First-principles data

- GeSb2S4 (space group I-4m2, #119): PBEsol lowest optical phonon frequency at Γ (imaginary shown as negative) -146.9 cm⁻¹
- Ni2Ir4GaAl (space group P4/mmm, #123): LDA magnetic moment per atom 0.00 Bohr magnetons per atom
- CsKSe (space group P4/nmm, #129): r²SCAN hole conductivity effective mass (directional harmonic mean) 1.740 m_e, 50th-percentile optical transition energy 5.737 eV
- Si2HfVN4 (space group R3m): PBEsol mean density of states in a window of roughly ±0.2 eV centred on EF 0.433 states/eV per atom, spin polarisation near the Fermi level 27.14 %, max. atomic spin moment ms 0.451 μB
- Hf4AlC3 (space group P63/mmc, #194): PET-OMAD-S (machine-learned potential) heat of formation -0.88 eV atom⁻¹
- Os2BC3 (space group Fmm2): PBEsol lowest optical phonon frequency at Γ (imaginary shown as negative) 107.6 cm⁻¹
- BaPtAl2 (space group Cmcm, #63): PET-OMat-S (machine-learned potential) heat of formation -0.76 eV atom⁻¹
- Mg3SSe2 (space group P3m1, #156): PET-OMAD-S+D3(BJ) (machine-learned potential) lowest optical phonon frequency at Γ (imaginary shown as negative) 25.03 cm⁻¹